DFT results

tetragonal HfTi3 [P4/mmm], (110) slab, 6.4 Å film by LDA (remark: doubtful: it includes the strain energy of another functional's geometry) -> specific surface energy 1.93 J/m^2
Na3VO4 [I-42m], (100) surface, 10.0 Å film by r²SCAN -> specific surface energy 0.81 J/m^2
rhombohedral Zn5Se2Te3 [R3m], (11-20) slab, 8.5 Å film by Stillinger-Weber (force field) -> specific surface energy 0.76 J/m^2
bcc W, (110) slab, 13.5 Å film by EAM (force field) -> specific surface energy 2.31 J/m^2 [expt.: W (Im-3m): mean surface energy 2.9 J/m²]
WC-type NbN, (11-20) slab, 4.4 Å film by PET-MAD-S 1.6 (machine-learned potential) -> specific surface energy 3.20 J/m^2
hexagonal Ni2SbAs [P-6m2], (11-20) slab, 9.4 Å film by PBEsol -> specific surface energy 1.11 J/m^2
trigonal Al2CS [P3m1], (11-20) slab, 8.6 Å film by r2SCAN+D3(BJ) (remark: doubtful: it includes the strain energy of another functional's geometry) -> specific surface energy 1.40 J/m^2
hcp Co [P63/mmc], (0001) surface, 8.0 Å film by LDA (VWN) (remark: doubtful: it includes the strain energy of another functional's geometry) -> specific surface energy 2.72 J/m^2 [expt.: Co (β (HCP), P63/mmc): mean surface energy 2.1 J/m²]
tetragonal CrZrN2 [P4/mmm], (110) slab, 8.8 Å film by PBE (remark: doubtful: it includes the strain energy of another functional's geometry) -> specific surface energy 1.08 J/m^2
cubic RhSn [P2_13], (001) slab, 7.7 Å film by r²SCAN -> specific surface energy 1.07 J/m^2
orthorhombic Au2O3 [Fdd2], (010) slab, 6.4 Å film by SevenNet-0+D3(BJ) (machine-learned potential) -> specific surface energy 0.99 J/m^2
cristobalite-type GeO2 [P4_12_12], (001) slab, 5.5 Å film by PBE -> specific surface energy 1.43 J/m^2
body-centered cubic K, (001) slab, 5.2 Å film by r²SCAN (remark: doubtful: it includes the strain energy of another functional's geometry) -> specific surface energy 0.12 J/m^2 [expt.: K (Im-3m): mean surface energy 0.12 J/m²]
tetragonal WSi2 [I4/mmm], (110) slab, 4.6 Å film by MACE-MPA-0 (machine-learned potential) -> specific surface energy 1.90 J/m^2
C49 ZrSi2, (001) slab, 3.7 Å film by PBE (remark: doubtful: it includes the strain energy of another functional's geometry) -> specific surface energy 1.60 J/m^2
hexagonal WCu5 [P6_322], (10-10) slab, 11.6 Å film by PBE (remark: doubtful: it includes the strain energy of another functional's geometry) -> specific surface energy 2.02 J/m^2